Simulation summary

formula, space group, case, method, remark, result
Ag2BaTe2, Pnma, "(210) face, Te termination above Te and Ba, from the bulk band edges", r2SCAN+rVV10, -, EA 3.50 eV
La2Se3O9, Pnma, "C_O center, defect on 8d at 0.06, 0.66, 0.76, under the growth conditions where it forms most easily", r2SCAN with HSE06 band edges, further charges may be stable, formation energy with the Fermi level at midgap 3.46 eV
SiO2, C2221, "N on O's site, site 4b at 0 0.15 0.25", r2SCAN with HSE06 band edges, -, (+1/0) charge transition level above the VBM 1.34 eV; (+1/0) charge transition level below the CBM 6.15 eV; (0/−1) charge transition level above the VBM 3.72 eV; (0/−1) charge transition level below the CBM 3.77 eV
β-Si3N4, P63/m, Ge on Si's site, HSE, shallow levels aren't counted, maximum stable charge 0 e; min. stable charge state -2 e
Al9Sr5, R-3m, "(0001) face, Sr termination above Al and, on the other side, Al termination above Sr", r²SCAN, -, surface energy averaged over both terminations 0.66 J/m²; mean tensile surface stress averaged over in-plane directions 0.6 N/m
V4SrCs2O12, P4/mmm, "(100) face, half a layer of CsSr termination above 4 O", r²SCAN, -, surface energy σ 0.52 J/m²
NdKS2, R-3m, "K_Nd center, growth conditions most conducive to defect formation", r2SCAN+rVV10 with HSE06 band edges, further charges may be stable, formation energy in the -1 charge state with the Fermi level at the valence band maximum 2.85 eV; formation energy in the -2 charge state with the Fermi level at the valence band maximum 3.82 eV
Li3Ba2NbN4, C2/c, "(001) surface, ending in Li over BaN", r²SCAN, -, empty surface state depth below EC 0.82 eV; scalar surface stress ½ Tr f (positive if tensile) 0.1 N/m
Tm2Cu2In, P4/mbm, "(110) surface, ending in half a plane of Tm over Cu", r²SCAN, -, vacuum work function 3.72 eV
HfO2, Pca21, V_Hf–V_O, r²SCAN, the host may rearrange around v_Hf–v_O(0), metastable (0/−1) charge transition level above the VBM 0.57 eV
rock-salt PrAs, -, dilute-limit Si incorporation, r2SCAN+rVV10, it replaces As; with a chemical potential of -3.55 eV for the replaced atom, heat of solution ΔH_sol from the pure element -0.85 eV
Pb3SnTe4, P4/mmm, "(001) surface, ending in SnTe over PbTe, from the bulk band edges", r2SCAN+rVV10, -, EA 3.94 eV
La2NBr2F, Ibam, "H_i center, growth conditions most conducive to defect formation", r2SCAN with HSE06 band edges, -, formation energy with the Fermi level at midgap 0.73 eV
Ba7ZrB6O18, R-3, "(11-20) face, half a layer of Ba2O2 termination above Ba, from the bulk band edges", r²SCAN, -, VBM depth below vacuum 3.81 eV
AgCuHgSiSe4, I-4, -, r²SCAN, -, calculated energy gap 0.17 eV
CaB2C2, I4/mcm, "C_B center, growth conditions most conducive to defect formation", r2SCAN with HSE06 band edges, -, formation energy with the Fermi level at midgap 0.14 eV